Simulation summary

formula & space group & case & method & remark & change in volume [%] \\
\hline
Zr$_6$NiGa$_2$ & P$\bar{6}$2m, no. 189 & at 2 GPa & r²SCAN & - & -1.694 \\
CaNi$_3$Al$_2$ & P6/mmm, no. 191 & at 2 GPa & r²SCAN & - & -1.683 \\
MgCuZnCdSe$_4$ & I$\bar{4}$, no. 82 & at 6 GPa & r²SCAN & - & -8.248 \\
BaZrN$_2$ & P4/nmm, no. 129 & at 4 GPa & r²SCAN & - & -3.440 \\
PdAu2Zn2 & R-3m & at 1.5 GPa & r²SCAN & - & -1.059 \\
AsP & P$\bar{3}$m1, no. 164 & at 4 GPa & r2SCAN+D3(BJ) & - & -14.27 \\
IrIn$_6$ & P4/mmm, no. 123 & at 3 GPa & r²SCAN & - & -4.391 \\
BaPbWO$_6$ & P312, no. 149 & at 6 GPa & r²SCAN & - & -7.405 \\
Cu$_2$ZnBr$_4$ & P$\bar{4}$2m, no. 111 & at 1.5 GPa & HSE & - & -5.495 \\
LiCu2Si & Fm-3m & at 5 GPa & GGA-PBEsol & doubtful & -3.814 \\
InGa2B2As5 & R3m & at 3 GPa & r²SCAN & - & -3.428 \\
Cd$_5$SSe$_3$Te & R3m, no. 160 & at 2 GPa & HSE & - & -3.692 \\
Hf$_2$SnS$_6$ & P$\bar{3}$m1, no. 164 & at 1 GPa & HSE06+D3 & - & -3.926 \\
bcc SF$_6$ & Im$\bar{3}$m, no. 229 & at 8 GPa & HSE06+D3 & doubtful: two programs disagree under rVV10 & -21.47 \\
LuBiO$_3$ & R$\bar{3}$, no. 148 & at 8 GPa & r²SCAN & - & -7.361 \\
Pt$_3$Ni$_2$Au & P4/mmm, no. 123 & at 10 GPa & GGA-PBEsol & - & -3.722 \\